Simulation summary

1. fluorinated monoclinic HfO2(-111) surface (18.3 F/nm²), surface Hf atom (bonded to 3 O and 4 F, and to C of the adsorbate; 2.2 Å below the adsorbate-free surface's top heavy atom) beside intact adsorbed AlMe3, adsorbed at a surface density of 0.76 × 10¹⁴ per cm²: r2SCAN+rVV10 (remark: the surface is metastable, as it has a lower form; partly dissociated, with a bond stretched by over 18%; at best metastable, as a reacted form is lower; a bond of the surface opens) min. Hf-O bond distance 1.97 Å, longest Hf–O bond 2.24 Å, min. Hf-F bond distance 2.17 Å, longest Hf–F bond 2.29 Å, Hf–C(ads) bond length 2.31 Å